Calculated properties

At the rev-vdW-DF2 level, C2H4 on unpassivated, bare Rh(111) (coverage 1.01 per nm², intact) shows a closest bonding distance of adsorbate C to surface Rh of 2.16 Å.
According to rev-vdW-DF2, CH3 adsorbed on Al/Rh-terminated RhAl(110) precovered with 7.9 CH3 per nm² (1.01 nm² cell) has a shortest interfacial C–Rh bond, adsorbate C to surface Rh of 2.21 Å, a shortest interfacial C–Al bond, adsorbate C to surface Al of 2.46 Å and a d_max(C-H) within the adsorbate of 1.11 Å.